FrPtF6 (No. 166) ((0001) biaxial strain, ε = +2%) was studied in DFT-r2SCAN, where its volumetric mass density equals 5.687 g/cm³, its average nearest-neighbor distance ⟨d_NN⟩ equals 2.075 Å, its shortest F–neighbor distance in the first coordination shell equals 1.900 Å and its maximum first-shell bond length around fluorine equals 1.900 Å.
NaBiF4 (I41/amd) was studied in HSE12s, where its effective mass of electrons equals 1.06 m_e.
LaCuN (No. 129) was studied in PET-MAD-S 1.6 (machine-learned potential), where its lowest ω_opt(Γ) (< 0 if imaginary) equals -25.58 cm⁻¹.
Within DFT (LDA), ordered AgBr0.2I0.8 (No. 139) (remark: doubtful) is found to have an effective mass of electrons of 0.29 m_e.
Within DFT-r2SCAN, LaCoSi3 (No. 107) is found to have a ΔE_f of -0.6 eV per atom.
Ca2BiBr (No. 166) ([0001] axis strained uniaxially by -1%) was studied in DFT-HSE06, where its theoretical minimum direct band gap equals 1.174 eV, its strain energy per atom equals 0.279 meV per atom and its tension-positive uniaxial stress equals -0.266 GPa.
Within DFT-PBEsol, ZrTaNb2N4 (No. 99) is found to have a density of states within about 0.2 eV of the Fermi energy of 0.425 states/eV per atom, a Voigt–Reuss–Hill shear modulus of 151.7 GPa, a Hill Young's modulus E_H of 392.9 GPa, an elastic stiffness coefficient c11 of 527.3 GPa, an elastic stiffness coefficient c12 of 282.3 GPa and an elastic stiffness coefficient c13 of 170.9 GPa.
ordered NbHfGe0.5Si0.5 (No. 99) (constrained to the Nb2Ti2GeSi lattice) was studied in DFT-PBEsol (remark: without LO-TO splitting), where its ω_max(Γ) equals 427 cm⁻¹.